First-principles data

Q: What does r²SCAN+rVV10 give for InSe(0001) (P-6m2) covered by hexagonal Ti2InN(0001)?
A: The shortest distance across is 2.45 Å and the interface dipole is -0.306 eV.

Q: What does r²SCAN+rVV10 with HSE06 band edges give for rhombohedral MoS2(0001) on a trigonal SrZn2P2(0001) substrate?
A: The valence offset (film less substrate) is -0.671 eV and the conduction offset (film less substrate) is -0.705 eV.

Q: What does r²SCAN+rVV10 with HSE06 band edges give for cubic Ge(110) on a monoclinic SrNb2O6(010) substrate?
A: The valence offset (film less substrate) is 4.28 eV and the conduction offset (film less substrate) is 0.444 eV.

Q: What does r²SCAN+rVV10 give for Cmcm ZrSi2(010) on Fm-3m CrN(100)?
A: The shortest distance across is 2.21 Å and the interface dipole is -0.475 eV.

Task: estimate the r²SCAN+rVV10 with HSE06 band edges result for cubic LiBr(110) on a tetragonal CuGaS2(103) substrate, coincidence cell 4.
Answer: valence offset (film less substrate) -2.64 eV and conduction offset (film less substrate) 1.31 eV

Q: What does r²SCAN with HSE06 band edges give for LuPt on a-Al2O3 (remark: a learned potential made the glass; doubtful)?
A: The hole barrier is 4.64 eV.

Task: estimate the r²SCAN+rVV10 result for Immm Nb3B4(001) on I4/mcm Mo5Si3(101).
Answer: work of separation 5.01 J/m², shortest distance across 2.41 Å and contact potential -0.434 eV

Task: estimate the r²SCAN+rVV10 result for tetragonal Ti5Si4(101) covered by body-centered tetragonal In(001), coincidence cell 4.
Answer: work of separation 2.27 J/m², shortest distance across 2.74 Å and contact potential -0.351 eV